Task: estimate the PBEsol result for a neutral missing Si atom (VSi) (site 8 of 9) in ordered Ge2.5Si4.5C (space group Pm, #6) (32-atom cell, from the pure elements).
Answer: formation energy E_f 1.41 eV

Task: estimate the PET-OMat-S (machine-learned potential) result for a neutral missing Ca atom (VCa) in PdCa3Ba (space group Pm-3m, #221) (35-atom cell, from the pure elements).
Answer: formation energy E_f 1.13 eV

Q: What does r2SCAN+D3(BJ) give for a neutral missing Ga atom (VGa) (site 4 of 6) in Al2Ga6N7P (space group P3m1, #156) (48-atom cell, from the pure elements) (remark: doubtful: it includes the strain energy of another functional's geometry)?
A: The formation energy E_f is 4.98 eV.

Q: What does r²SCAN give for a neutral missing S atom (VS) (site 5 of 6) in Zn7S6Se (space group Cm, #8) (28-atom cell, from the pure elements)?
A: The formation energy E_f is 4.11 eV.

Task: estimate the PET-OMAD-S (machine-learned potential) result for neutral interstitial Al (Al_i) in AlRh4La2Ge3 (space group P-4m2, #115) (30-atom cell, from the pure elements).
Answer: formation energy E_f 1.46 eV

Task: estimate the r2SCAN+rVV10+SOC result for a neutral S-on-Se antisite (SSe) (site 1 of 3) in ordered Sc2S0.5Se2.5 (space group C2/m, #12) (30-atom cell, from the pure elements) (remark: doubtful: it includes the strain energy of another functional's geometry).
Answer: formation energy E_f -0.42 eV

Q: What does r²SCAN give for a neutral Nb vacancy (next to 2 Ge and 12 Nb) in Nb8Ge (space group Fmmm) (36-atom cell, Ge-rich)?
A: The formation energy E_f is 2.15 eV.

Task: estimate the PBEsol result for a neutral Ga vacancy (site 4 of 4) in Ga4Al3N7 (space group Cm) (28-atom cell, from the pure elements).
Answer: formation energy E_f 7.62 eV

Q: What does HSE06 give for a neutral Al vacancy in MgInAl (space group I4mm) (27-atom cell, from the pure elements) (remark: doubtful: it includes the strain energy of another functional's geometry)?
A: The formation energy E_f is 0.07 eV.

Task: estimate the r2SCAN-L result for a neutral N interstitial in Rh3Pt (space group Pm-3m) (32-atom cell, Pt-rich) (remark: doubtful: it includes the strain energy of another functional's geometry).
Answer: formation energy E_f 1.66 eV

Task: estimate the r²SCAN result for a neutral missing Ga atom (VGa) (site 1 of 2) in Al3Ga2BAs6 (space group Pm, #6) (24-atom cell, from the pure elements) (remark: doubtful: the cell, or its vacuum, may be too small for this result).
Answer: formation energy E_f 2.71 eV

Task: estimate the PBEsol result for a neutral missing F atom (VF) (2-fold site) in Tl2FrF7 (space group Cmmm, #65) (30-atom cell, from the pure elements).
Answer: formation energy E_f 2.53 eV

Task: estimate the PBEsol result for a neutral missing S atom (VS) (next to 1 Ga, 1 Mg and 2 Y) in GaYMgS4 (space group Imma, #74) (28-atom cell, from the pure elements).
Answer: formation energy E_f 2.98 eV

Task: estimate the HSE06 result for neutral interstitial Ge (Ge_i) in ordered Sn0.1875Ge0.4375Si0.375 (space group R3m, #160) (48-atom cell, from the pure elements) (remark: doubtful: it includes the strain energy of another functional's geometry).
Answer: formation energy E_f 3.20 eV

Q: What does HSE06 give for a neutral Sb vacancy in AuSn3Sb2 (space group I4/mmm) (30-atom cell, from the pure elements) (remark: doubtful: it includes the strain energy of another functional's geometry)?
A: The formation energy E_f is 0.44 eV.

Q: What does mBEEF give for a neutral missing Pt atom (VPt) in PtRh (space group I41/amd, #141) (32-atom cell, Pt-rich) (remark: doubtful: it includes the strain energy of another functional's geometry)?
A: The formation energy E_f is 1.56 eV.

Q: What does LDA give for a neutral Y interstitial in Y8SiSe3S4 (space group R-3m) (32-atom cell, from the pure elements) (remark: doubtful: it includes the strain energy of another functional's geometry)?
A: The formation energy E_f is 4.14 eV.

Q: What does HSE06 give for a neutral missing Ir atom (VIr) in IrPTe (space group P213, #198) (24-atom cell, from the pure elements) (remark: doubtful: it includes the strain energy of another functional's geometry)?
A: The formation energy E_f is 5.42 eV.

Task: estimate the r2SCAN+D3(BJ)-ATM result for neutral interstitial Y (Y_i) in ZrY2O5 (space group C2/c, #15) (32-atom cell, from the pure elements).
Answer: formation energy E_f 3.57 eV

Task: estimate the PBEsol result for a neutral missing Sr atom (VSr) (site 1 of 3) in Zr4Sr3BaO12 (space group Pm, #6) (40-atom cell, from the pure elements).
Answer: formation energy E_f 8.84 eV

Q: What does HSE06 give for a neutral Bi-on-Pt antisite (BiPt) in BiSnPt2 (space group P-6m2, #187) (32-atom cell, from the pure elements) (remark: doubtful: it includes the strain energy of another functional's geometry)?
A: The formation energy E_f is 2.82 eV.

Q: What does MACE-MPA-0 (machine-learned potential) give for a neutral Al-on-Co antisite in TaCoAl2 (space group P4/mmm) (32-atom cell, from the pure elements)?
A: The formation energy E_f is 1.93 eV.

Task: estimate the AM05 result for a neutral Cu vacancy (site 1 of 2) in YCuAl2 (space group C2/m) (36-atom cell, from the pure elements) (remark: doubtful: it includes the strain energy of another functional's geometry).
Answer: formation energy E_f 1.94 eV

Q: What does r²SCAN give for a neutral Ta vacancy (next to 8 Ta) in Ta5Rh (space group Cmmm) (36-atom cell, Ta-rich)?
A: The formation energy E_f is 2.87 eV.

Q: What does r²SCAN give for the neutral Kr interstitial (Kr_i) in Ta2Ti2GeSi (space group P4mm, #99) (24-atom cell, from the pure elements)?
A: The formation energy E_f is 12.45 eV.

Task: estimate the HSE06 result for a neutral missing Te atom (VTe) (site 3 of 3) in a sheet of bismuth(III) telluride (30-atom cell, Bi-rich) (remark: doubtful: it includes the strain energy of another functional's geometry).
Answer: formation energy E_f 1.09 eV

Q: What does r²SCAN give for a neutral Hf vacancy in HfAuAl (space group P31m) (27-atom cell, from the pure elements)?
A: The formation energy E_f is 2.53 eV.

Q: What does PBEsol give for a neutral missing Ir atom (VIr) in IrFe4Cr (space group F-43m, #216) (24-atom cell, from the pure elements) (remark: doubtful)?
A: The formation energy E_f is 3.68 eV.

Q: What does PET-OMat-S (machine-learned potential) give for a neutral missing vanadium atom (Va_V) in a sheet of vanadium(IV) selenide (36-atom cell, V-rich)?
A: The formation energy E_f is 4.08 eV.

Task: estimate the HSE06+D3(BJ) result for a neutral missing Se atom (VSe) (site 6 of 9) in ordered PtSe1.8Te0.2 (space group P3m1, #156) (60-atom cell, from the pure elements) (remark: doubtful: it includes the strain energy of another functional's geometry).
Answer: formation energy E_f 2.63 eV

Task: estimate the rev-vdW-DF2 result for a neutral C interstitial in Ta6AlGe (space group Pm-3) (32-atom cell, from the pure elements) (remark: doubtful: it includes the strain energy of another functional's geometry).
Answer: formation energy E_f 0.77 eV

Task: estimate the PET-OMat-S (machine-learned potential) result for a neutral Se vacancy in CsGaSe2 (space group C2/c) (32-atom cell, from the pure elements).
Answer: formation energy E_f 2.09 eV